Simulation summary

crystal & system & functional & remark & result \\
\hline
pair of neutral Ne and Rb atoms in vacuum & lowest electronic state found, positive when Rb carries the partial positive charge & scalar-relativistic r2SCAN & - & dipole moment (3 Å apart) -1.12 D \\
gaseous Si6O7Cl10 (SMILES Cl[Si]1(Cl)O[Si](Cl)(Cl)O[Si]2(Cl)O[Si](Cl)(Cl)O[Si](Cl)(Cl)O[Si](Cl)(O1)O2) & from the crystal with space group P21/m, 2 formula units per primitive cell & rev-vdW-DF2 & - & dipole moment 0.09 D; mean Si-Cl bond length 2.027 Å; mean Si-O bond length 1.627 Å \\
gaseous Ni(NH3) & name: amminenickel & ωB97M-V without VV10//ωB97X-D3(BJ) & a ground state's spin is unsure; spin-contaminated & dipole moment 4.43 D \\
gaseous Zr(C14H20OSi2)Br2 (C14H20OSi2 has SMILES C[Si](C)(O[Si](C)(C)[c-]1cccc1)[c-]1cccc1) & from the crystal with space group P21/c, 4 formula units per primitive cell & rev-vdW-DF2 & - & dipole moment 4.19 D; mean Zr-Br bond length 2.597 Å; mean Zr-C bond length 2.533 Å \\
gaseous CH2NH & - & PBE0-D3(BJ) & - & dipole moment 2.01 D; HOMO energy -7.82 eV; computed HOMO-LUMO gap 7.21 eV; zero-point energy 105.2 kJ/mol; standard entropy at 298 K 227 J/(mol K) \\
gaseous C2F6 & name: hexafluoroethane & ωB97M-V without VV10//ωB97X-D3(BJ) & - & dipole moment 0.00 D; mean static electronic polarizability 4.87 Å³ \\
gaseous CH3CHSH & - & ωB97X-D3(BJ) & - & dipole moment 1.25 D \\
gaseous GeH2(py) & py: pyridine & PBE0-D3(BJ) & - & dipole moment 6.48 D; HOMO energy -5.44 eV; computed HOMO-LUMO gap 3.48 eV; zero-point energy 274.9 kJ/mol; standard entropy at 298 K 365 J/(mol K); harmonic wavenumber of the strongest infrared band 1860 cm-1 \\
gaseous SiCl3(NEtMe) & - & PBE0-D3(BJ) & - & dipole moment 2.71 D; HOMO energy -7.15 eV; computed HOMO-LUMO gap 6.84 eV; zero-point energy 307.8 kJ/mol; standard entropy at 298 K 444 J/(mol K); harmonic wavenumber of the strongest infrared band 582 cm-1 \\
gaseous [Ta(NH2)5]2 & - & PBE0-D3(BJ) & - & dipole moment 0.05 D; HOMO energy -5.99 eV; computed HOMO-LUMO gap 5.57 eV; zero-point energy 682.2 kJ/mol; standard entropy at 298 K 616 J/(mol K); harmonic wavenumber of the strongest infrared band 663 cm-1 \\
gaseous SnH2Cl2 & - & PBE0-D3(BJ) & - & dipole moment 2.59 D; HOMO energy -8.96 eV; computed HOMO-LUMO gap 7.49 eV; zero-point energy 42.3 kJ/mol; standard entropy at 298 K 314 J/(mol K); harmonic wavenumber of the strongest infrared band 379 cm-1 \\
gaseous TeOCl & name: chlorooxotellurium & ωB97M-V without VV10//ωB97X-D3(BJ) & - & dipole moment 3.33 D \\
gaseous Ti(NHEt)(NMe2)3 & - & PBE0-D3(BJ) & - & dipole moment 0.42 D; HOMO energy -5.82 eV; computed HOMO-LUMO gap 5.41 eV; zero-point energy 856.8 kJ/mol; standard entropy at 298 K 616 J/(mol K); harmonic wavenumber of the strongest infrared band 2966 cm-1 \\
an isolated pair of neutral Al and Sn atoms & lowest electronic state found, positive if the Sn end is positive & scalar-relativistic r2SCAN & the basis may hold a barely bound electron too tightly & dipole moment (0.4 Å apart) -0.57 D \\
gaseous RhBr3 & - & PBE0-D3(BJ) & a ground state's spin is unsure & dipole moment 1.39 D; HOMO energy -7.71 eV; computed HOMO-LUMO gap 3.13 eV; zero-point energy 6.5 kJ/mol; standard entropy at 298 K 364 J/(mol K); harmonic wavenumber of the strongest infrared band 316 cm-1 \\
gaseous Pt(MeCp) & name: (methylcyclopentadienyl)platinum & ωB97M-V without VV10//ωB97X-D3(BJ) & - & dipole moment 0.72 D \\
gaseous P2H4 & name: diphosphane & ωB97M-V without VV10//ωB97X-D3(BJ) & - & dipole moment 0.90 D; mean static electronic polarizability 8.59 Å³ \\
gaseous [ZnH2]2 & - & PBE0-D3(BJ) & - & dipole moment 0.00 D; HOMO energy -8.07 eV; computed HOMO-LUMO gap 6.13 eV; zero-point energy 67.7 kJ/mol; standard entropy at 298 K 289 J/(mol K); harmonic wavenumber of the strongest infrared band 1142 cm-1 \\
pair of neutral Ni and Os atoms in vacuum & lowest electronic state found, positive when Os carries the partial positive charge & scalar-relativistic r2SCAN & - & dipole moment (0.35 Å apart) -2.66 D; dipole moment (0.4 Å apart) 0.73 D; dipole moment (0.45 Å apart) 1.91 D; dipole moment (0.5 Å apart) 2.96 D; dipole moment (0.6 Å apart) 0.71 D; dipole moment (0.7 Å apart) 1.40 D \\
an isolated pair of neutral O and Cu atoms & lowest electronic state found, positive if the Cu end is positive & scalar-relativistic r2SCAN & - & dipole moment (1.5 Å apart) 3.69 D \\
gaseous Ir(C2H4)2(SiH3) & - & ωB97X-D3(BJ) & - & dipole moment 2.08 D \\
gaseous HtBu-amd & name: N,N'-di-tert-butylacetamidine & ωB97M-V without VV10//ωB97X-D3(BJ) & - & dipole moment 2.18 D; mean static electronic polarizability 21.3 Å³ \\
gaseous RuF6 & name: ruthenium hexafluoride & ωB97M-V without VV10//ωB97X-D3(BJ) & - & dipole moment 0.00 D \\
gaseous Cu2(iPr-guan)2 & from the crystal with space group C2221, 2 formula units per primitive cell & rev-vdW-DF2 & - & dipole moment 0.00 D; lowest harmonic wavenumber 20 cm-1; mean Cu-N bond length 1.871 Å; mean bridged Cu-Cu distance 2.421 Å \\
gaseous AsO2(OH) & name: hydroxodioxoarsenic & ωB97M-V without VV10//ωB97X-D3(BJ) & - & dipole moment 2.78 D \\
gaseous Zr(MeCp)(NH2)3 & - & PBE0-D3(BJ) & - & dipole moment 0.46 D; HOMO energy -6.51 eV; computed HOMO-LUMO gap 6.21 eV; zero-point energy 488.4 kJ/mol; standard entropy at 298 K 482 J/(mol K); harmonic wavenumber of the strongest infrared band 612 cm-1 \\
pair of neutral Ag and Hf atoms in vacuum & lowest electronic state found, positive when Hf carries the partial positive charge & scalar-relativistic r2SCAN & - & dipole moment (0.9 Å apart) 4.00 D; dipole moment (1 Å apart) 4.06 D; dipole moment (1.1 Å apart) 4.12 D; dipole moment (1.2 Å apart) 4.12 D; dipole moment (1.3 Å apart) 2.16 D; dipole moment (1.4 Å apart) 2.38 D \\
gaseous ZrH2Cl & name: chlorodihydridozirconium & ωB97M-V without VV10//ωB97X-D3(BJ) & a structure keeps a stray imaginary mode & dipole moment 0.65 D \\
gaseous RuO3(OSiF(OSiH3)2)(OH) & - & ωB97X-D3(BJ) & a species has a lower, rearranged form & dipole moment 1.21 D \\
gaseous Si(nPr)Cl2 & name: dichloro(propyl)silicon & ωB97M-V without VV10//ωB97X-D3(BJ) & - & dipole moment 2.15 D \\
gaseous W(NH3) & name: amminetungsten & ωB97M-V without VV10//ωB97X-D3(BJ) & - & dipole moment 4.72 D \\
gaseous TiF4(CO) & - & PBE0-D3(BJ) & - & dipole moment 1.87 D; HOMO energy -11.46 eV; computed HOMO-LUMO gap 8.63 eV; zero-point energy 42.5 kJ/mol; standard entropy at 298 K 387 J/(mol K); harmonic wavenumber of the strongest infrared band 790 cm-1 \\